amorphous-phase InGaZnO$_{4}$, Zn atom (neighbours O at 1.94, 1.98 and 2.08 Å; nearest metal In at 2.83 Å; 5.28 Å from the defect) with the most spin in its sphere at an O vacancy holding one H (charge 0; as H on metal; the missing O was bonded to 1 In and 3 Zn; nearest metals Zn at 1.7 Å, Zn at 1.9 Å, Zn at 2.6 Å, In at 2.7 Å and Ga at 3.2 Å) / r2SCAN (remark: a learned potential made the glass; this form is never the stable one in HSE06) / s-orbital spin population in the atom's PAW sphere: 0.085 electrons / p-orbital spin population in the atom's PAW sphere: 0.065 electrons / n$_{d}$↑ − n$_{d}$↓ in the atom's PAW sphere: 0.003 electrons